formula & space group & case & method & remark & result \\
\hline
beta-Ga2O3 & C2/m & N on O's site next to a vacancy of Ga, on the Ga site with 4 O neighbours at a mean 1.84 Å and the O site with 3 Ga neighbours at a mean 1.87 Å, net spin 2 μB at charge 0 and 1 μB at charge -1 & HISS & one charge is never the lowest (negative U); the host also self-traps holes; such barriers missed their lab check, and real ones can be far lower & Marcus capture barrier (hole capture at charge -1) 0.47 eV \\
elementary step AlCl₃* → AlCl₂* + Cl* on IrAl(110) (Al/Ir termination, CH₂CHCH₂ precoverage 2.9 nm⁻²) & - & 1.02 nm² surface supercell & harmonic transition-state theory on r2SCAN+rVV10//rev-vdW-DF2 & the same calculation in rev-vdW-DF2 missed its lab check on clean surfaces' barriers; the saddle has no imaginary mode on a rigid slab; may be too fast, as any rise to the separated fragments isn't counted & log10 of the forward rate constant in s⁻¹ (200 °C) 6.4; log10 of the forward rate constant in s⁻¹ (300 °C) 7.4; log10 of the forward rate constant in s⁻¹ (400 °C) 8.2; log10 of the reaction probability per collision from the gas (300 °C, if the layer doesn't block it) 0.0 \\
surface reaction Al(C₂H₅)F* → AlF* + C₂H₅* over Al-terminated D0_23-ZrAl₃(110) & - & - & r2SCAN+rVV10//rev-vdW-DF2 & the same calculation in rev-vdW-DF2 missed its lab check; the top lies below the separated reactants or products & activation barrier from the adsorbed reactant 0.49 eV \\
monoclinic ZrO2 & P21/c & Sc on Zr's site next to Sc on Zr's site, charge 0, atom: Sc with 7 O at 2.08 to 2.31 Å, part of the defect & PBEsol ΔSCF on r2SCAN geometries & such values missed their lab check, which had only other elements & core-level Sc 2p binding-energy shift (relative to Sc on Zr's site at charge -1) 0.28 eV \\
tantalum disilicide & P6₂22 & interstitial H (Hᵢ) diffusion, tunneling neglected, along the fastest direction [001], p(H₂) = 1 bar, assuming a dilute solution and no compound formation & r2SCAN + harmonic transition-state theory & not checked against measurements & log10 of the permeability in atoms/(m s) (100 °C) -1.0; log10 of the permeability in atoms/(m s) (400 °C) 8.0; log10 of the permeability in atoms/(m s) (800 °C) 12.4 \\
β-Si3N4(0001) with 6.0 NH2 and 6.0 NH per nm² & - & etch step (*N)SiF3 + H2S(g) → *NH + SiF3(SH)(g) (H2S breaking the last Si-N back bond; once the site has reacted with 2 HF; the site also has a dative bond), 1.50 nm² cell & HSE06-D3(BJ)//r2SCAN+rVV10 with a ωB97M-V cluster correction & not checked against measurements; other bonds change too; the reference surface relaxed to a lower form & reaction energy (from the separated reactants to the separated products) 0.43 eV; reaction energy (from the separated reactants to the adsorbed products, before desorption) -0.41 eV; desorption energy of the gaseous product 0.85 eV \\
Ru-Al compound Ru₂Al₃ & I4/mmm & randomly distributed substitutional F on Ru sites, c = 6.0/100 per lattice site, or 15% relative to Ru sites only & DFT-PBEsol & many defects may have changed form on relaxing; not fully relaxed & typical distance from F to the nearest F 2.84 Å; typical distance from F to the nearest Ru 3.31 Å; typical distance from F to the nearest Al 1.87 Å; typical distance from Ru to the nearest Ru 3.02 Å; typical distance from Ru to the nearest Al 2.47 Å; typical distance from Al to the nearest Al 2.68 Å \\
second transition state in the aqueous oxidation of the Si-Si bond of Si(OH)2-Si on an edge of a ten-atom cage cut from silicon and capped with H, as on a (100) face (a cluster model of silicon) by H2O2 with F⁻ & - & 3 further explicit waters, etchant at 1 mol/L, its parts already together, multistep oxidation; at this point: Si-Si breaks & B3LYP-D4/C-PCM & - & Si-Si distance (bond to the leaving group) 3.547 Å; magnitude of the imaginary frequency 43 cm-1 \\
amorphous In-Ga-Zn oxide (In:Ga:Zn = 1:4:1) & - & O atom (of a hydroxyl; neighbours Ga at 1.89 Å (which has 3 O), In at 2.22 Å (6 O); H at 0.983 Å; 0.98 Å from the defect) at an O vacancy holding two H (charge +2; as one H on metal and a hydroxyl; the missing O was bonded to 3 Ga; nearest metals Ga at 1.5 Å, Zn at 2.9 Å, Ga at 3.0 Å, Ga at 3.0 Å and Ga at 3.0 Å) & LAK ΔSCF on r2SCAN geometries & a learned potential made the glass; includes a lasting rearrangement of the glass; without the cell's charged background, about 0.2 eV higher per unit of positive charge & core-level O 1s binding-energy shift (relative to its element's mean in the defect-free film) 1.03 eV \\
periodic (111) heterostructure of alternating BaTiO₃ and BaZrO₃ perovskite layers & - & 3 and 1 cation planes in turn, stress-free, space group Cm, pseudocubic axes a ≤ b ≤ c & PBEsol on r2SCAN+rVV10 geometries & not checked against measurements; functionals give different space groups & mean Born effective charge of Zr along a 6.72 e; mean Born effective charge of Zr along b 6.72 e; mean Born effective charge of Zr along c 6.63 e; mean Born effective charge of O along a -3.12 e; mean Born effective charge of O along b -3.12 e; mean Born effective charge of O along c -3.03 e \\
elementary step HCOOH* → HCO* + OH* on Ru(0001) at an F precoverage of 11.8 nm⁻² & - & 1.02 nm² surface supercell & harmonic transition-state theory on r2SCAN+rVV10//rev-vdW-DF2 & the same calculation in rev-vdW-DF2 missed its lab check on clean surfaces' barriers; the barrier may be too high, as the path starts above the reactants' lowest state & log10 of the forward rate constant in s⁻¹ (200 °C) -8.3; log10 of the forward rate constant in s⁻¹ (300 °C) -4.8; log10 of the forward rate constant in s⁻¹ (400 °C) -2.2; log10 of the backward rate constant in s⁻¹ (300 °C, per site at unit coverages) 6.8; log10 of the reaction probability per collision from the gas (300 °C, if the layer doesn't block it) -9.5 \\
one Sr atom on free-standing graphene bearing a double vacancy with 4 rim substitutions alternating between N and O & - & as-landed position, N_sheet = 70 with PBC & r2SCAN+rVV10 & - & work function (on the atom's side) 2.71 eV \\
the reaction CH3CH(CH3)NCHCH3* → CH3CH(CH3)NCCH3* + H* on Al-terminated Ni2Al3(10-11) & - & - & harmonic transition-state theory on r2SCAN+rVV10//rev-vdW-DF2 & the same calculation in rev-vdW-DF2 missed its lab check on barriers & log10 of the forward rate constant in s⁻¹ (200 °C) 9.2; log10 of the forward rate constant in s⁻¹ (300 °C) 10.0; log10 of the forward rate constant in s⁻¹ (400 °C) 10.5; log10 of the backward rate constant in s⁻¹ (300 °C, per site at unit coverages) 8.6; log10 of the reaction probability per collision from the gas (300 °C) 0.0 \\
polar orthorhombic (Pca21) HfO2 with La on 3.12% of the cation sites and V on 3.12% of the cation sites & - & stress-free, one quasi-random Hf30LaVO64 cell & r2SCAN+rVV10 & not checked against measurements & Hill bulk modulus 193 GPa; Hill shear modulus 106 GPa \\
clean Si(001)-2×1, calculated in a cell of four dimers & - & neutral C atom on Si's site, 1.18 nm² surface cell & HSE06-D3(BJ)//r2SCAN+rVV10 & r2SCAN+rVV10 missed its lab check & segregation energy from the ninth atomic layer to the second atomic layer (negative if favourable) -0.12 eV \\
amorphous Ga-Zn oxide (Ga:Zn = 1:5) & - & Zn atom (bonded to 4 O; to 3 O without the defect; 2.67 Å from the defect) at interstitial H (charge -1; as a hydroxyl; nearest metals Zn at 2.4 Å, Ga at 2.4 Å, Zn at 2.5 Å, Zn at 2.7 Å and Zn at 2.7 Å) & DFT-r2SCAN & not checked against measurements; a learned potential made the glass; metals trap two of the electrons, and in HSE06 such forms are almost never as stable as charge +1; includes a lasting rearrangement of the glass; without the cell's charged background, about 0.2 eV higher per unit of positive charge; with the core hole its sign may differ & initial-state Zn 1s binding-energy shift (relative to its element's mean in the defect-free film) -0.14 eV; initial-state Zn 1s binding-energy shift (relative to the same atom without the defect) -0.94 eV \\
Fe_3/ML-MoTe₂ (ML = monolayer) & - & unreacted with the surface & r2SCAN+rVV10 & this method missed its lab check; an atom lies within the surface; rests on an intact structure that is metastable against reacting with the surface; the flat form isn't level & energy of the heaped or upright form less the flat-lying form -1.11 eV \\
dimerized Si₀.₅Ge₀.₅(100)-(2×1) with all dimer atoms singly capped by fluorine & - & etch step F2(g) → F (on a further Ge and a further Ge) + F (on the site's own Ge), with the surface's Ge-Ge and Ge-F parted, and Ge-F formed (the first reaction of F2 near the Ge-Ge back bond of (*Ge)(*Si)GeF2; once the site has reacted with 1 F2), at a site with one Ge that starts bonded to F at 1.72, F at 1.78, Si at 2.40 and Ge at 2.43 Å, 1.22 nm² cell & r2SCAN+rVV10 & not checked against measurements; one random arrangement of the alloy & adsorption energy before reaction (negative if bound) -0.22 eV; reaction energy (from the separated reactants to the product) -5.56 eV \\
Ge(110), with one F on each top Ge atom & - & etch step (*Ge)(*GeF)2GeF + HF(g) → (*GeF)2GeF2 + *GeH (HF breaking the Ge-Ge back bond), 1.36 nm² cell & r2SCAN+rVV10 & - & zero-point correction to the activation barrier (from the adsorbed state) -0.05 eV; zero-point correction to the transition-state energy (relative to the separated reactants) 0.02 eV; zero-point correction to the adsorption energy before reaction 0.07 eV; zero-point correction to the reaction energy (from the separated reactants to the product) 0.00 eV \\
bulk InSb (F-43m) in which 6.25% of the antimony sites are occupied by carbon (impurity density 9.0×10²⁰ cm⁻³) & - & neutral dopant repeated periodically, cell clamped at the dopant-free r2SCAN+rVV10 lattice, SO coupling ignored & DFT-r2SCAN & the same calculation in HSE06 missed its lab check & rise of the absorption edge (undoped host with as many holes in rigid bands) 0.615 eV; optical effective mass (undoped host with as many holes in rigid bands) 0.400 m_e; unscreened plasma energy (undoped host with as many holes in rigid bands) 1.76 eV \\
aluminum antimonide & F-43m & Sb PKA, single 10.9 eV recoil event, 4 Al nearest neighbours, 144-atom supercell at 0 K, initial velocity ~3° from [-1-1-1] and 3° from the vector to one of those neighbours, aimed to miss the Al atom 2.7 Å ahead by 0.1 Å & HSE06 on r2SCAN geometries & not checked against measurements & potential energy over the perfect crystal's (at the trajectory's highest frame) 9.55 eV \\
Σ3 (111)[1-10] symmetric tilt CSL boundary in CsCl-type RuAl with Ru substituted by Sn & - & area per solute atom of 0.62 nm² & DFT-PBEsol & not checked against measurements & segregation energy from a substitutional site in bulk RuAl (negative if bound) (most stable site) -0.16 eV \\
a single Na adatom on TiN(111), with a full layer of NH in the places of the next N & - & - & r2SCAN+rVV10 & this method missed its lab check on barriers; an idealized termination & hopping diffusion barrier in the easiest direction 0.320 eV \\
cubic yttrium oxide & - & vacancy-F pair (Vac_{O}–F_{O}), charge 0, spin 1/2, about C1 symmetry, nucleus: O with 4 Y at 2.21 to 2.29 Å, 4.4 Å from the atom with the most spin & DFT-HSE06 & - & isotropic ¹⁷O hyperfine coupling a -9.91 MHz; axial ¹⁷O hyperfine coupling b (A∥ = a + 2b) -2.75 MHz; net spin on the atom (in its Voronoi cell) 0.052 electrons; net s spin on the atom (in its PAW sphere) 0.001 electrons; net p spin on the atom (in its PAW sphere) 0.011 electrons \\
S vacancy complexed with NH near the amorphous Al₂O₃/monolayer MoS₂ interface & - & 1L-MoS₂ side of interface 1, defect-interface separation 1.5 Å & HSE06+D3(BJ) & one site in one model; the passivant doesn't stay bonded at the defect; this method missed its lab check & isotropic N-14 hyperfine coupling of the atom with the most spin (charge state +1) 35.8 MHz \\
HBr adsorbed on GaAs(110), with one OH on each top Ga and one H on each top As & - & coverage 0.74 per nm², reacted: split into Br (on Ga) and H (on O), 1 Br-H bond opened & RPBE-D3//r2SCAN+rVV10 & not checked against measurements; the surface is metastable, as it has a lower form; other products may be lower & reactive adsorption energy from the gas (negative if exothermic) -1.28 eV \\
amorphous HfO₂ surface carrying 6.7 × 10¹⁴ OH/cm² & - & gain peak (mostly the O-H stretch of OH bonded to two Hf) in the infrared difference spectrum (after less before, reacting groups only, field normal to the surface, 20 cm-1 line width) of the step O-H* + MoO2Cl2 → O-MoO2Cl* + HCl, 1.2 nm² supercell & r2SCAN+rVV10 & such values missed their lab check in r2SCAN+rVV10; one small patch, and a learned potential made the glass; the product may have lower forms & harmonic wavenumber 3796 cm-1 \\
a-InZnO (In:Zn = 2:1) & - & In atom (bonded to 5 O; to 6 O without the defect; 2.49 Å from the defect) at an O vacancy with one H 3.3 Å away (charge -1; as H on metal; the missing O was bonded to 3 In and 1 Zn; the metals nearest to the vacant site are In at 1.8 Å, In at 1.9 Å, In at 2.0 Å, In at 3.4 Å and In at 3.5 Å) & HSE06 on r2SCAN geometries & such values missed their lab check, which had only other elements; a learned potential made the glass; metals trap two of the electrons, and in HSE06 such forms are almost never as stable as charge +1 & quadrupole coupling C_Q of ¹¹⁵In 192 MHz \\
(001)-oriented ferroelectric PbZr₀.₅Ti₀.₅O₃ film (P4mm) sandwiched between short-circuited TiC(001) electrodes & - & 16 cation planes thick, ending in (Zr,Ti)O2 below and PbO above, ordered alloy, rock-salt TiC strained to fit the film, abrupt single-domain model, at the top electrode & TASK on r2SCAN+rVV10 geometries & the same calculation in r2SCAN+rVV10 missed its lab check; the electrode is strained by up to 7.7%; carriers spilled into the film in r2SCAN+rVV10, so barriers and fields reflect a pinned band edge, not the interface; includes any change in the interface's bonding & change in the electron barrier on polarization switching (pointing away from the electrode minus toward it) 2.06 eV \\
P21/c monoclinic Hf₀.₅Zr₀.₅O₂ in which S occupies 1.56% of the anion sites & - & 0 GPa, Hf₁₆Zr₁₆O₆₃S quasirandom supercell, single configuration & r2SCAN+rVV10 & not checked against measurements & energy relative to the polar Pca21 phase -42.3 meV per formula unit \\
surface reaction CHCHCCHCHCHCO_ads → CHCHCHCCHCH_ads + CO_ads over Rh(100) & - & - & RPBE//rev-vdW-DF2 & not checked against measurements & reaction energy (each species adsorbed separately) -0.61 eV \\
non-polar orthorhombic (Pbcn) HfO2 with La on 6.25% of the cation sites and compensating vacancies on 1.56% of the O sites & - & clamped to the polar phase's (111) plane at +2% biaxial strain, in its own lowest orientation, one quasi-random Hf30La2O63 cell & r2SCAN+rVV10 & not checked against measurements & shortest edge of the pseudocubic cell 5.049 Å; middle edge of the pseudocubic cell 5.216 Å; longest edge of the pseudocubic cell 5.512 Å \\